{"formula": "monoclinic WO2", "sg": "P21/c", "xc": "r2SCAN with spin-orbit coupling", "energy gap at the r²SCAN level with spin–orbit interaction [eV]": 0.00}
{"formula": "monoclinic GeSiSe2", "sg": "P21/m", "xc": "r2SCAN with spin-orbit coupling", "energy gap at the r²SCAN level with spin–orbit interaction [eV]": 0.12}
{"formula": "Ba2Mg3SnSb3", "sg": "P-3m1", "xc": "r2SCAN with spin-orbit coupling", "energy gap at the r²SCAN level with spin–orbit interaction [eV]": 0.00}